- interface between Mg (0001) and W-terminated WC (0001): r²SCAN+rVV10 work of separation 2.55 J m-2, adhesion work (no more than twice the surface energy of the metal) 1.33 J m-2, Young's contact angle 0 degrees, interface distance d<sub>int</sub> 2.49 Å
- interface between NiAl (110) and C-terminated MoC (0001): r²SCAN+rVV10 work of separation 5.03 J m-2, adhesion work (no more than twice the surface energy of the metal) 4.00 J m-2, Young's contact angle 0 degrees, interface distance d<sub>int</sub> 1.35 Å
- TmTl (111) (Pm-3m) on a MoP<sub>2</sub> (010) (Cmc2<sub>1</sub>) substrate: r²SCAN+rVV10 work of separation 2.72 J m-2, shortest film–substrate distance 2.54 Å, contact potential difference V<sub>CPD</sub> -1.95 eV
- HfN (100) (Fm-3m) on a MgO (100) (Fm-3m) substrate: r²SCAN+rVV10 (remark: this method failed a lab check: work of separation) work of separation 0.73 J m-2